Computed values

Task: estimate the r2SCAN meta-GGA result for tetragonal Ba2PVN4 (No. 99).
Answer: density of states within about 0.2 eV of the Fermi level 0.184 states/eV per atom, spin polarisation near the Fermi level 34.38 % and largest spin moment on one atom 0.996 μB

Task: estimate the DFT (PBEsol) result for triclinic Hg2SiTe4 (No. 1).
Answer: density 6.731 g/cm³, mean distance to the nearest neighbour 2.621 Å, lattice constant a 7.265 Å, lattice constant b 7.350 Å and lattice constant c 9.027 Å

Task: estimate the rMS-RPBEl result for tetragonal Fe-Co compound FeCo8 (No. 139).
Answer: density of states within about 0.2 eV of the Fermi level 0.685 states/eV per atom, spin polarisation near the Fermi level -60.64 % and largest spin moment on one atom 2.682 μB

Task: estimate the HSE06 hybrid DFT result for tetragonal ordered Zn2S0.5Se0.5Po (No. 121) (uniaxial [110] strain of +2%).
Answer: volume 26.6 Å³/atom

Task: estimate the HSE06 hybrid DFT result for monoclinic ordered Cd0.25Zn0.5Hg0.25Se0.75Te0.25 (No. 8) (Cm atomic arrangement with 50% mixed pairs).
Answer: calculated band gap 1.08 eV

Q: What does r2SCAN meta-GGA give for V4NiGaC2 (P-6m2)?
A: The lattice constant a is 2.883 Å, the lattice constant c is 12.54 Å, the density is 6.552 g/cm³ and the mean distance to the nearest neighbour is 2.159 Å.

Q: What does r²SCAN+D3(BJ) give for trigonal PbBiTe3 (lead bismuth telluride) (No. 162) (fixed GeBiTe3 cell)?
A: The density of states within about 0.2 eV of the Fermi level is 0.156 states/eV per atom.

Q: What does HSE06 hybrid DFT give for triclinic TeSe3O (No. 1) (under 1 GPa pressure)?
A: The calculated band gap is 1.61 eV.

Q: What does r²SCAN-L give for tetragonal W-Ru compound WRu8 (No. 139) (strained +4.5% in shear between [001] and [110])?
A: The calculated band gap is 0.00 eV.

Task: estimate the r²SCAN+D3(BJ) result for monoclinic C4H10N4O2 (No. 14) (strained +3.6% in shear between [010] and [001]).
Answer: energy relative to the unstrained cell 0.291 meV/atom and shear stress 0.366 GPa

Task: estimate the DFT-LDA result for YPt2Ni (P4/mmm).
Answer: density of states within about 0.2 eV of the Fermi level 0.837 states/eV per atom, mean Fermi velocity 3.125 10⁵ m/s, spin polarisation near the Fermi level -11.96 % and largest spin moment on one atom 0.127 μB

Task: estimate the r2SCAN meta-GGA result for orthorhombic Ni3GeSi2 (No. 25).
Answer: longest distance from Ni to its first shell of neighbours 2.695 Å

Task: estimate the r2SCAN meta-GGA result for tetragonal Rb2GeBr2I2 (No. 139).
Answer: bulk modulus 16 GPa

Task: estimate the PET-OMat-S (machine-learned potential) result for hexagonal Hf3Ti3Ge2Si (No. 189).
Answer: bulk modulus 136 GPa

Q: What does DFT (PBEsol) give for monoclinic V2MoO8 (vanadium molybdenum oxide) (No. 5)?
A: The hole mass (harmonic mean over directions) is 1.558 m_e.

Q: What does rVV10 give for tetragonal AmNTe (No. 129)?
A: The density is 10.13 g/cm³, the mean distance to the nearest neighbour is 2.641 Å, the lattice constant a is 3.995 Å and the mean distance from the Am site to its 4 nearest neighbours is 2.284 Å.

When Se (P3121) is measured, the bulk modulus is 9 GPa.
Task: estimate the MACE-MPA-0+D3(BJ) (machine-learned potential) result for trigonal Se (P3121).
Answer: bulk modulus 21 GPa

Task: estimate the PET-MAD-S 1.6 (machine-learned potential) result for cubic IrSb2 (iridium antimonide) (No. 225).
Answer: bulk modulus 117 GPa

Task: estimate the HSE06+D3 result for monoclinic BiSbS3 (No. 12) (fixed BiSbSe3 cell).
Answer: mean distance to the nearest neighbour 2.511 Å and mean distance from the S site to its first shell of neighbours 2.786 Å

Q: What does DFT (PBEsol) give for tetragonal ordered HgSn0.5Si0.5P2 (No. 82)?
A: The calculated smallest direct gap is 0.440 eV.

Q: What does HSE06+D3 give for monoclinic SbNS2F6 (No. 12) (under 1 GPa pressure)?
A: The calculated band gap is 3.58 eV.

Q: What does r2SCAN meta-GGA give for triclinic SnGe2C3Si2 (No. 1) (biaxially strained by +1.2% in the (001) plane)?
A: The energy relative to the unstrained cell is 3.261 meV/atom and the mean in-plane stress, positive in tension is 3.080 GPa.

Task: estimate the mBEEF result for monoclinic FeTi2Si2 (iron titanium silicide) (No. 12) (biaxially strained by -3% in the (001) plane).
Answer: volume 13.1 Å³/atom

Q: What does r2SCAN meta-GGA give for Sc3VRu4 (R-3m) (-0.75% biaxial strain in the (0001) plane)?
A: The volume is 15.4 Å³/atom.